Compound, Symmetry, System, Functional, Remark, Result, experimental value
rhombohedral Nb2Ru3Sn2, R3m, -, HSE06, -, computed smallest direct gap 1.445 eV, -
orthorhombic aluminum(II) oxide, Imm2, same cell size and shape as GaO, HSE12s, -, computed smallest direct gap 3.595 eV; hole eff. mass (directional harmonic avg.) 1.401 m₀, -
chalcopyrite silver aluminum ditelluride, -, pressurized to 4.5 GPa, HSE06, -, computed smallest direct gap 2.417 eV, "AgAlTe2 (chalcopyrite, I-42d) at ambient pressure: band gap 2.2 eV"
tetragonal GaAl4Sb2As3, I-4m2, -, PBEsol, -, computed smallest direct gap 0.640 eV, -
trigonal AlAgMo2O8, P-3m1, same cell size and shape as ScAgMo2O8, mBEEF, -, computed smallest direct gap 3.712 eV, -
orthorhombic MgAsF5, Immm, -, HSE06, -, computed smallest direct gap 4.425 eV, -
rhombohedral KZnN3O6, R3, same cell size and shape as KCdN3O6, HSE06, -, computed smallest direct gap 4.147 eV, -
trigonal Ga5Al3Te3Se5, P3m1, pressurized to 1 GPa, HSE06+D3, -, computed smallest direct gap 1.365 eV; hole eff. mass (directional harmonic avg.) 0.298 m₀, -
orthorhombic LaYbSe2S, Cmc21, uniaxially strained by +0.75% along [010], HSE06, 4f levels left out, computed smallest direct gap 1.772 eV; strain-induced change in total energy 0.269 meV per atom; uniaxial stress (tension positive) 0.481 GPa, -
tetragonal In2PbF4, I4/mmm, -, evGW0@r2SCAN, -, computed smallest direct gap 3.516 eV; median photon energy of the optical transitions 5.663 eV, -
tetragonal magnesium germanium diphosphide, I-42d, "+3% (001) biaxial strain, out-of-plane dimension fixed", HSE12, -, computed smallest direct gap 2.322 eV; median photon energy of the optical transitions 5.130 eV, "unstrained MgGeP2 (sphalerite, F-43m): band gap 2.0 eV"
triclinic Cd3STe2, P1, -, HSE06, -, computed smallest direct gap 1.063 eV, -
Rb2K2ZnP2, R-3m, -, SCAN, -, computed smallest direct gap 1.286 eV, -
triclinic NaCuI6, P-1, -, HSE06, -, computed smallest direct gap 0.929 eV; G_VRH 2.99 GPa; E_VRH 7.57 GPa; VRH Poisson's ratio 0.263; vL (polycrystal) 1.544 km/s; transverse acoustic velocity vT in polycrystalline form 0.875 km/s, -
trigonal Pb3SeTe2, P-3m1, -, vdW-DF3-opt2, -, computed smallest direct gap 0.614 eV, -
triclinic C10H3Br2Cl2IN2, P1, -, HISS, -, computed smallest direct gap 4.522 eV, -
Mg7S5Se2, R-3m, -1.6% biaxial strain in the (0001) plane, mBJ, -, computed smallest direct gap 3.867 eV, -
orthorhombic TlVF8, Amm2, -, DSH, -, computed smallest direct gap 6.448 eV; median photon energy of the optical transitions 11.31 eV, -
InAlP2, P-4m2, "+3% uniaxial strain along [001], other dimensions held", HSE06@PBE, -, computed smallest direct gap 2.279 eV, "Al0.5In0.5P (alloy, F-43m): smallest direct gap 2.61 eV (film, 6e+17 carriers per cm³, p-type cladding layer in laser structure, photoreflectance)"
Cs2SnO2, P-1, -, optB88-vdW, -, computed smallest direct gap 1.571 eV, -
rhombohedral KNaSrCaCl6, R3, -, rMS-RPBEl, -, computed smallest direct gap 6.438 eV, -
orthorhombic C13H16Ru, P212121, -, HSE06+D3, -, computed smallest direct gap 4.269 eV, -
chalcopyrite copper aluminium ditelluride, -, "uniaxial strain ∥ [100]: +1.6%, transverse dimensions constant", HSE06, -, computed smallest direct gap 2.128 eV; strain-induced change in total energy 1.384 meV per atom; uniaxial stress (tension positive) 1.081 GPa, "unstrained CuAlTe2 (chalcopyrite, I-42d): band gap 2.06 eV (300 K)"
cubic LiGaC4N4, P-43m, -, HSE06, -, computed smallest direct gap 8.079 eV; hole eff. mass (directional harmonic avg.) 3.355 m₀; G_VRH 3.91 GPa; E_VRH 11.17 GPa; stiffness matrix element C11 28.72 GPa; stiffness matrix element C12 24.43 GPa, -